DFT results

B6N3As2P (P31m) by PBE → formation energy 0.04 eV per atom
(101) tetragonal Bi2O2S surface (I4/mmm), film thickness 7.3 Å by PBEsol → surface energy 0.43 J/m²
(0001) hcp Ti surface, film thickness 4.6 Å by MS2 → density of states within about 0.2 eV of the Fermi level 1.940 states/eV per atom
monoclinic PdNiSi2 (P2_1/m) by r2SCAN → density of states within about 0.4 eV of the Fermi level 0.300 states/eV per atom
monoclinic ordered Ge0.25Si0.75 (C2/m), Si_{i}^{0}, 32-atom simulation cell by PBEsol → largest shift of a host atom 0.276 Å
(110) cubic PdSe2 surface (Pa-3), film thickness 4.4 Å by PBE → density of states within about 0.2 eV of the Fermi level 0.612 states/eV per atom
monoclinic ordered Ge0.5Si4.5C2 (Cm), As_{Si} (site 4 of 9), on 1 of 18 sublattice sites by r2SCAN → lattice constant a 14.98 Å, lattice constant b 3.417 Å, lattice constant c 8.472 Å, mean distance from the doped site to its nearest neighbour 1.997 Å, change in volume per atom 0.416 %
B2S2Te, B_{Te}^{0} in a sheet, relative to the pure elements, supercell of 35 atoms by PBE → formation energy -0.94 eV
(100) tetragonal MnFeNi2 surface (I-4m2), film thickness 3.6 Å by PBE (remark: doubtful) → spin polarisation near the Fermi level -62.98 %
orthorhombic TiPtNiAl3 (Amm2), Mg_{Ti}, 25% Mg doping by PBEsol → lattice constant a 3.640 Å, lattice constant b 3.934 Å, lattice constant c 11.76 Å, mean distance from the doped site to its 12 nearest neighbours 2.747 Å, change in volume per atom 0.655 %
Cu2SeS3 (Pm) by PBE → mean distance from S to its nearest neighbour 2.096 Å, mean distance from Se to its nearest neighbour 2.201 Å
SnCu, slab cut parallel to the (10-10) plane, approx. thickness 11 Å, Ti instead of the outermost Sn by RPBE (remark: doubtful) → density of states within about 0.2 eV of the Fermi level 0.435 states/eV per atom
(100) tetragonal NaAlSi surface (P4/nmm), film thickness 4.1 Å by PBEsol → ionization potential 3.23 eV
(110) vacancy-ordered double perovskite Cs2PtBr6 surface (Fm-3m), film thickness 15.6 Å by r2SCAN → ionization potential 6.64 eV
ZrWC (P3m1) by PET-MAD-S 1.6 (machine-learned potential) → volume 14.3 Å³ per atom
(11-20) hexagonal WCo surface (P-6m2), film thickness 5.4 Å by MACE-MPA-0 (machine-learned potential) → surface energy 2.68 J/m²